Computed values

At the PET-OMat-S (machine-learned potential) level, Pt3Ir (P-6m2) shows a volume of 15 Å³/atom.
At the PBE level, hcp Re (P6_3/mmc) ((0001) in-plane biaxial strain of +1.2%) shows a density of states within about 0.2 eV of the Fermi level of 0.878 states/eV per atom, an energy relative to the unstrained cell of 9.624 meV/atom and a mean in-plane stress, positive in tension of 8.002 GPa.